ZnSbAs (space group #33)
functional: r2SCAN+D4 with independent particles and r2SCAN+D4's gap, where absorption reaches 1 per μm
photon energy at α = 1 × 10⁴ cm⁻¹: 1.24 eV

MgIn2SnP4 (space group #82)
functional: r2SCAN+rVV10 with independent particles and r2SCAN+rVV10's gap, where absorption reaches 1 per μm
photon energy at α = 1 × 10⁴ cm⁻¹: 1.31 eV

LiAlC (space group #166)
functional: r2SCAN with independent particles and HSE06's gap, where absorption reaches 1 per μm
remark: by direct transitions alone, 1.17 eV above the indirect gap
photon energy at α = 1 × 10⁴ cm⁻¹: 2.86 eV

Zn2NBr (space group Pna21)
functional: r2SCAN with independent particles and HSE06's gap, where absorption reaches 1 per μm
photon energy at α = 1 × 10⁴ cm⁻¹: 3.51 eV